| crystal | symmetry | system | theory | remark | result |
|---|---|---|---|---|---|
| rubidium scandium telluride RbScTe2 | #166 | -0.5% uniaxial deformation along [1-100] | LDA | - | E_strain 0.128 meV/atom; applied uniaxial stress (σ > 0 for tension) -0.235 GPa |
| cesium lithium bismuth bromide CsLi2BiBr6 | #148 | biaxially strained by -0.5% in the (10-10) plane | PBEsol | - | E_strain 0.140 meV/atom; ⟨σ∥⟩ (tension positive) -0.126 GPa |
| yttrium scandium aluminum nitride YScAl2N4 | #10 | (001) plane strained biaxially by +3.6%, remaining dimensions unchanged | PET-MAD-S 1.6 (machine-learned potential) | - | E_strain 43.34 meV/atom; ⟨σ∥⟩ (tension positive) 16.89 GPa |
| Cd2Hg4STe5 | P3m1 | +1% uniaxial strain along [1-100] | r²SCAN+SOC | - | E_strain 0.389 meV/atom; applied uniaxial stress (σ > 0 for tension) 0.374 GPa |
| tin lead germanide SnPbGe2 | #26 | (001) plane strained biaxially by +1.6%, remaining dimensions unchanged | PET-OMAD-S (machine-learned potential) | - | E_strain 5.049 meV/atom; ⟨σ∥⟩ (tension positive) 1.635 GPa |
| TiAg3 intermetallic | #194 | biaxially strained by +1% in the (0001) plane | r2SCAN | doubtful | E_strain 2.220 meV/atom; ⟨σ∥⟩ (tension positive) 1.940 GPa |
| Cd7MgSSe7 | #156 | biaxially strained by -1.5% in the (0001) plane | r²SCAN+SOC | - | E_strain 3.360 meV/atom; ⟨σ∥⟩ (tension positive) -1.291 GPa |
| LuScAs2O8 | I-4m2 | +3% shear strain between [001] and [100] | LDA | - | E_strain 2.600 meV/atom; shear stress 2.344 GPa |
| Al3P2As | Imm2 | +1.5% biaxial strain in the (100) plane, other dimensions held | PET-MAD-S 1.6+D3(BJ) (machine-learned potential) | - | E_strain 5.406 meV/atom; ⟨σ∥⟩ (tension positive) 2.671 GPa |
| zinc bismuth iodide ZnBiI | #63 | -0.8% uniaxial deformation along [001] | LDA | - | E_strain 0.145 meV/atom; applied uniaxial stress (σ > 0 for tension) -0.155 GPa |
| indium phosphide InP | - | sheared by +5.4% between the [001] and [110] axes | TM | - | E_strain 9.381 meV/atom; shear stress 2.106 GPa |
| sodium thorium phosphide Na2ThP2 | #164 | +3% uniaxial deformation along [0001] | r2SCAN | - | E_strain 3.459 meV/atom; applied uniaxial stress (σ > 0 for tension) 1.442 GPa |
| β-Al2TiO5 | Cmcm | +2% uniaxial strain along [001], other dimensions held | PET-OMAD-S+D3(BJ) (machine-learned potential) | - | E_strain 3.751 meV/atom; applied uniaxial stress (σ > 0 for tension) 5.769 GPa |
| AlGa3PAs3 | #25 | -1.5% uniaxial deformation along [010] | r2SCAN | - | E_strain 2.038 meV/atom; applied uniaxial stress (σ > 0 for tension) -1.982 GPa |
| ZnLiPO4 | #82 | +0.5% uniaxial deformation along [100] | optB88-vdW+U | - | E_strain 0.015 meV/atom; applied uniaxial stress (σ > 0 for tension) 0.291 GPa |
| aluminum bismuth selenide AlBiSe | #11 | +2.4% uniaxial deformation along [010] | rVV10 | - | E_strain 2.808 meV/atom; applied uniaxial stress (σ > 0 for tension) 1.202 GPa |
| CdP2 | Pna21 | -0.5% uniaxial strain along [010] | PET-OMat-S+D3(BJ) (machine-learned potential) | - | E_strain 0.091 meV/atom; applied uniaxial stress (σ > 0 for tension) -0.260 GPa |
| cobalt zinc germanide Co2Zn2Ge | #164 | -0.8% uniaxial deformation along [11-20] | MACE-MPA-0 (machine-learned potential) | - | E_strain 0.376 meV/atom; applied uniaxial stress (σ > 0 for tension) -1.083 GPa |
| 2H-SiC | P63mc | +1.2% uniaxial strain along [1-100] | PBEsol | - | E_strain 2.103 meV/atom; applied uniaxial stress (σ > 0 for tension) 5.635 GPa |
| thallium vanadium oxide Tl3VO4 | #44 | +1.5% uniaxial deformation along [100] | r2SCAN | - | E_strain 0.695 meV/atom; applied uniaxial stress (σ > 0 for tension) 0.765 GPa |
| In5As4Sb | I-4m2 | +2.4% uniaxial strain along [001], other dimensions held | PBEsol | - | E_strain 3.835 meV/atom; applied uniaxial stress (σ > 0 for tension) 1.724 GPa |
| NbPd4 intermetallic | #87 | (001) plane strained biaxially by -1.5%, remaining dimensions unchanged | PET-OMat-S (machine-learned potential) | - | E_strain 8.992 meV/atom; ⟨σ∥⟩ (tension positive) -6.247 GPa |
| WMoPt4 intermetallic | #123 | +2.4% uniaxial deformation along [001] | optB88-vdW | doubtful | E_strain 7.759 meV/atom |
| MgZnO2 | I41/amd | -0.75% biaxial strain in the (001) plane | r2SCAN | - | E_strain 1.020 meV/atom; ⟨σ∥⟩ (tension positive) -2.234 GPa |